Computed values

formula	space group	system	theory	remark	calculated band gap [eV]	observed
Rh2CuSi	P4/mmm, tetragonal	-	rev-vdW-DF2	-	0.00	-
Nb2O5	C2/m, monoclinic	+1.6% uniaxial strain along [100]	SOGGA11	doubtful: it relaxed to a cell whose proportions differ from the given one's by over 8%	2.85	unstrained Nb2O5 (amorphous): band gap 3.4 eV
Mg2RuIn3	R-3m, rhombohedral	-	HSE06	-	0.00	-
YHBrI	P63mc, hexagonal	-2% uniaxial strain along [0001]	HSE06+D3	-	4.07	-
ScCN2F	Cmcm, orthorhombic	-	r²SCAN	-	2.27	-
Cs4Ag2CuAuTe4	Imm2, orthorhombic	-	HSE12s	-	1.01	-
SbSeCl	C2/m	+3% biaxial strain in the (100) plane	HSE06+D3	-	1.41	-
CuInGeO4	I-4	-	HSE06	doubtful	0.88	-
BSi2P	I-42d, tetragonal	-	M06-SX	-	0.89	-
In5NP2As2	R3m, rhombohedral	-	HSE06	-	0.00	-
CdAlAsO	Pca21, orthorhombic	-	PBEsol0	-	1.75	-
NaLiV2S4	P-3m1, trigonal	on the lattice of NaLiTa2S4	GGA-PBEsol	-	0.28	-